Computed values

Task: estimate the r2SCAN result for zinc-blende SiGe.
Answer: highest zone-centre vibration of the computed cell 417.1 cm⁻¹ and energy of mixing from Ge and Si in the Fd-3m structure 22.72 meV/atom

Q: What does PBEsol+U give for a neutral Ba vacancy in Ba2SrTi3O9 (Pmm2) (30-atom cell) (remark: doubtful: the moment doesn't fit the electron count, so bands are partly filled on this k-mesh)?
A: The net spin moment of the cell is 0.855 μB and the largest spin moment on one atom is 0.087 μB.